Computed values

## magnesium orthosilicate in Cmc2_1, No. 36
r²SCAN results
lattice constant a: 2.764 Å
lattice constant b: 9.376 Å
lattice constant c: 9.365 Å
density: 3.850 g/cm³
mean distance to the nearest neighbour: 1.846 Å
shortest distance from Si to its first shell of neighbours: 1.711 Å
lab value: Mg2SiO4 (olivine, Pnma): density 3.22 g/cm³

## Ga5 In1 P6 in R3, No. 146
HSE06 results
lattice constant a: 6.763 Å
lattice constant c: 19.28 Å
density: 4.235 g/cm³
mean distance to the nearest neighbour: 2.379 Å

## Bi1 In2 Sb1 Te6 in Cm, No. 8
r2SCAN+D3(BJ) results
lattice constant a: 20.76 Å
lattice constant b: 4.291 Å
lattice constant c: 7.405 Å
density: 6.728 g/cm³
mean distance to the nearest neighbour: 2.967 Å
β of the conventional cell: 97.27 °

## Ge1 S1 Sn1 Te1 in Pm, No. 6, ε_biax = -0.5% in the (100) plane
PBEsol results
lattice constant a: 4.572 Å
lattice constant b: 4.046 Å
lattice constant c: 5.818 Å
density: 5.421 g/cm³
mean distance to the nearest neighbour: 2.674 Å
shortest distance from Sn to its first shell of neighbours: 2.717 Å

## Cu1 In2 Nb1 in P4/mmm, No. 123
r²SCAN results
lattice constant a: 4.236 Å
lattice constant c: 4.009 Å
density: 8.912 g/cm³
mean distance to the nearest neighbour: 2.916 Å

## In1 N3 Sc2 in P-3m1, No. 164, at 8 GPa
r²SCAN results
lattice constant a: 3.202 Å
lattice constant c: 7.739 Å
density: 5.964 g/cm³
mean distance to the nearest neighbour: 2.239 Å
shortest distance from N to its first shell of neighbours: 2.223 Å
longest distance from N to its first shell of neighbours: 2.290 Å

## Mg1 Pb2 S3 in Immm, No. 71
HSE06 results
lattice constant a: 3.965 Å
lattice constant b: 5.815 Å
lattice constant c: 12.30 Å
density: 6.265 g/cm³
mean distance to the nearest neighbour: 2.744 Å

## Ga3AlSb4 in P-43m, at 4 GPa
r²SCAN results
lattice constant a: 6.017 Å
density: 5.512 g/cm³
mean distance to the nearest neighbour: 2.604 Å
shortest distance from Al to its first shell of neighbours: 2.613 Å
longest distance from Al to its first shell of neighbours: 2.613 Å
change in volume: -6.236 %